First-principles data

| crystal | space group | system | method | V/N [Å³/atom] |
|---|---|---|---|---|
| Cl4 Na1 O1 Ta1 | C2 | -1.6% biaxial strain in the (100) plane | LDA | 20.5 |